optB88-vdW on rev-vdW-DF2 geometries run on Co(0001) (clean surface), ordered monolayer of the phosphonic acid C12H27O3P (R-PO(OH)2 → RPO3H* + ½ H2, R = dodecyl), Γ = 4.76 molecules nm⁻², 1/cell (remark: not checked against measurements; uncertain by about 0.2 μB) finished: change in spin moment of the ferromagnetic slab upon adsorption = 0.0 μB per molecule